A sheet of chromium(III) chloride [No. 12] (2-layer-thick film) was studied in vdW-DF, where its ionization potential equals 6.9 eV.
Within PBE0@PBE, a sheet of WMoSe2Te2 [Pm] (2 layers) (remark: doubtful) is found to have an ionization potential of 5.4 eV.
Within GGA-PBE, the (11-20) surface of LiGaSe2 [R3m] (16.2 Å film) is found to have an ionization potential of 5.5 eV.
Within HSEsol, a sheet of CaCdI4 [P2/m] (4 layers) is found to have an ionization potential of 7.1 eV.
Within HSE06@PBE, the (11-20) face of B2NP [No. 156] (film 8.6 angstroms in thickness) is found to have an ionization potential of 5.0 eV.
Within HSE06@PBE, the (100) face of Ga3As2Sb [No. 44] (film 6.2 angstroms in thickness) is found to have an ionization potential of 5.2 eV.
Within PBE0@PBE, a sheet of tungsten ditelluride [No. 160] (3-layer-thick film) (remark: doubtful) is found to have an ionization potential of 5.2 eV.
Within r²SCAN, the (11-20) surface of Al2PAs [R3m] (11.9 Å film) is found to have an ionization potential of 5.8 eV.
The (0001) surface of alpha-Ga2O3 [R-3c] (4.5 Å film) was studied in GGA-PBE, where its ionization potential equals 6.2 eV.
A sheet of Sn2SiGeSe2S6 was studied in PBEsol+D3(BJ), where its ionization potential equals 6.1 eV.
Within GGA-PBEsol, the (11-20) surface of Cd2AsBr [P3m1] (6.2 Å film) is found to have an ionization potential of 5.1 eV.
A sheet of HfSSe [No. 12] (2-layer-thick film) was studied in r²SCAN+D3(BJ), where its ionization potential equals 6.1 eV.
The (110) face of TlCsClI [No. 99] (film 17.1 angstroms in thickness) was studied in r²SCAN, where its ionization potential equals 5.0 eV.
The (11-20) face of 9R-zinc sulfide (film 7.7 angstroms in thickness) was studied in LDA, where its ionization potential equals 6.1 eV. Experimentally, ZnS (phase not stated) has an ionisation energy of 7.5 eV.
Within PBEsol0, the (11-20) face of ordered Cd0.5Zn0.5O [No. 156] (film 16.8 angstroms in thickness) is found to have an ionization potential of 6.9 eV.
The (110) face of zincblende copper(I) chloride (film 13.4 angstroms in thickness) was studied in HSEsol (remark: doubtful: the cells may differ in a second way, such as a distortion that only some of them made, so their differences needn't come from the stated change), where its ionization potential equals 6.3 eV.
The (010) face of ordered NbAs0.75P0.25 [No. 8] (film 3.4 angstroms in thickness) was studied in r²SCAN, where its ionization potential equals 4.9 eV.
A sheet of CaAsTe3 [No. 148] (2-layer-thick film) was studied in PBE+D3(BJ), where its ionization potential equals 5.5 eV.
The (100) face of GaIn3Te2Se2 [No. 5] (film 4.1 angstroms in thickness) was studied in GGA-PBEsol (remark: doubtful: the cells may differ in a second way, such as a distortion that only some of them made, so their differences needn't come from the stated change), where its ionization potential equals 5.2 eV.
A sheet of Pt3HfS3Se5 [No. 6] (layer number N = 1) was studied in PBE+D3(BJ) (remark: doubtful), where its ionization potential equals 5.3 eV.
A neutral Nb monovacancy (5-fold site) in a sheet of niobium pentoxide (28 atoms per supercell) was studied in GGA-PBEsol (remark: doubtful), where its ionization potential equals 9.0 eV.
Within GGA-PBE, the (010) face of ordered Hf0.5Zr0.5O2 [No. 65] (film 10.4 angstroms in thickness) is found to have an ionization potential of 6.9 eV.
The (001) surface of rutile HfO2 [P42/mnm] (6.4 Å film) was studied in GGA-PBE, where its ionization potential equals 6.4 eV.
Within LDA, the (11-20) face of CdPbSSe [No. 160] (film 4.0 angstroms in thickness) is found to have an ionization potential of 5.3 eV.